Calculated properties

- Na2Li2CaP2 [R-3m], -2.4% uniaxial strain along [1-100], other dimensions held: r2SCAN+D4 direction-averaged optical dielectric constant 6.502, static refractive index n(0) averaged over directions 2.550
- BeRbBr2Cl [Cmc21]: DFT-r2SCAN direction-averaged optical dielectric constant 2.622, static refractive index n(0) averaged over directions 1.619
- Al2CaTe4 [P4/nbm], +1% equibiaxial strain in (001), other strain components zero: r2SCAN+D4 direction-averaged optical dielectric constant 6.828, static refractive index n(0) averaged over directions 2.613
- Na3H2F [Immm]: AK13 direction-averaged optical dielectric constant 1.932, static refractive index n(0) averaged over directions 1.390